Ag7Ba2 in Cmcm was studied in r²SCAN+rVV10, where its ρ equals 8.26 g/cm3, its decomposition energy (negative if stable) equals 50 meV per atom, its crystal binding energy relative to isolated atoms equals 3.08 eV per atom and its DOS(EF) equals 0.49 per eV per atom.

SnCdAs2 in I-42d (temperature: 300, grain: 50, mass of: Sn, mass: 72.6) was studied in Boltzmann equation in PET-MAD, on a structure that the potential relaxed and DFT didn't, with Sn's mass set to 72.6, where its coherence fraction κC/κL at 300 K (MLIP, BTE, one element's mass changed) equals 1.47 %, its relative contribution of four-phonon processes to the scattering of heat-carrying modes at 300 K, from the Boltzmann transport equation with a machine-learned potential and one element's atomic mass modified equals 13.4 %, its phonon mean free path at 50% cumulative lattice thermal conductivity at 300 K (BTE, machine-learning potential, one element's mass changed) equals 333.2 nm, its a-axis phonon thermal conductivity κph at T = 300 K (Boltzmann transport, machine-learned force field, one element's mass artificially changed) equals 8.90 W/(m·K), its BTE-calculated LTC along the b axis at 300 K using a machine-learned force field with one element assigned a different mass equals 8.90 W/(m·K) and its c-axis κL at 300 K (MLIP, phonon BTE, one element's mass modified) equals 9.07 W/(m·K).

V2NiO6 in C2/c was studied in r²SCAN+U, where its formation energy from the elements equals -2.11 eV per atom.

Zr8N7 in Fm-3m was studied in r2SCAN, where its bulk modulus K equals 237 GPa.

NiLuSrH5 in P2_1/m was studied in r2SCAN, where its formation energy from the elements equals -0.56 eV per atom.

ZnSi5As2 in P-4m2 was studied in HSE06, where its theoretical Eg^dir equals 0.78 eV, its ρ equals 3.53 g/cm3 and its decomposition energy (negative if stable) equals 33 meV per atom.

HfOS in Pnma was studied in r²SCAN+rVV10, where its modulus of rigidity equals 61 GPa and its Young's modulus of elasticity equals 156 GPa.

Within r2SCAN, ThP in Fm-3m is found to have a net magnetic moment μ of 0.00 Bohr magnetons per atom.

Within r2SCAN, Zr3NbN4 in C2/m is found to have a ρ of 7.48 g/cm3, a decomposition energy (negative if stable) of 58 meV per atom, a crystal binding energy relative to isolated atoms of 7.07 eV per atom and a DOS(EF) of 0.32 per eV per atom.

Within r²SCAN+D4, Ta2CSe2 in P-3m1 is found to have a ρ of 10.11 g/cm3 and a DOS(EF) of 0.166 per eV per atom.

Within r²SCAN+rVV10, Si3B4O12 in P1 is found to have a mean atomic volume of 12.2 A^3/atom.

The (101) surface of PbSn2PoTe2 in Pnma was studied in r²SCAN+rVV10, where its surface formation energy equals 0.36 J/m².

Zn2TeO5 in Cmcm was studied in r2SCAN, where its mean atomic volume equals 12.3 A^3/atom.

Within Boltzmann equation in PET-MAD, on a structure that the potential relaxed and DFT didn't, Fe2MoSi5 in P-4n2 (temperature: 300) is found to have a relative weight of the Wigner coherence term in κ_lat at 300 K (BTE with an ML interatomic potential) of 33.34 %, a four-phonon scattering rate normalized to the total rate for heat-carrying phonons at 300 K (BTE with MLP force constants) of 10.8 %, a phonon MFP at 50% of cumulative κL at 300 K from the Boltzmann transport equation with an MLIP of 10.0 nm, an a-axis lattice thermal conductivity at 300 K (BTE, machine-learned potential) of 2.12 W/(m·K), a bb component of the lattice thermal conductivity tensor at 300 K (BTE with MLIP force constants) of 2.12 W/(m·K) and a κL along c at 300 K (MLIP-BTE) of 1.97 W/(m·K).

Na4EuC3N6 in Im-3m was studied in PBEsol+U, where its optical permittivity ε_opt equals 3.49, its lowest optical phonon frequency equals 72 1/cm, its ω_max(Γ) with LO–TO splitting equals 2090 1/cm and its polar coupling factor 1/ε(∞) − 1/ε(0) equals 0.208.

the Al4CuLu (100) surface in I4/mmm was studied in r2SCAN, where its surface formation energy equals 1.37 J/m².